Calculated properties

We ran r²SCAN on RbO$_{3}$F [R3m] (remark: without LO-TO splitting) and found that its maximum zone-center phonon frequency (no LO-TO splitting) is 1028 cm⁻¹.